DFT results

* ordered In₀.₅Ga₀.₅S, 2D form, biaxial strain ε∥ = -1.5%: PW91 (remark: doubtful) electron affinity 4.18 eV
* Ba2BiTaO6 in P4/mmm: CHGNet 0.3.0 (machine-learned potential) volume 16.4 Å³/atom